Simulation summary

1. bare Mo(110) surface, surface Mo atom (bonded to 10 Mo, and to Ti and Cl of the adsorbate; level with the adsorbate-free surface's top heavy atom; one of 3 alike) beside the adsorbed product of the step TiCl4 → TiCl3* + Cl*, θ = 0.89 nm⁻²: RPBE ΔSCF on r²SCAN+rVV10 geometries (remark: its lab check passed, but had no case like this; the product may have lower forms) Mo 3d5/2 binding energy (referenced to the Fermi level, calibrated to one measured line) 227.66 eV, E_B(Mo 3d5/2) − E_B(substrate Mo 3d5/2) -0.24 eV